crystal, symmetry, system, functional, result
YCuZnGa2, I4mm, -, DFT-LDA, computed bandgap energy 0.00 eV
TiAu3, Pm-3m, -, PBEsol+DMFT, computed bandgap energy 0.00 eV
Hg4Se2STe, I-42m, -, PET-OMat-S (machine-learned potential), incompressibility 40 GPa
Fe8Al2Si, C2/m, FM spin arrangement, r2SCAN meta-GGA, density of states N(E) averaged over approximately E_F ± 0.4 eV 0.641 states/eV per atom; spin polarisation of the electronic states near the Fermi level -34.92 %; maximum atom-resolved spin moment 2.477 μB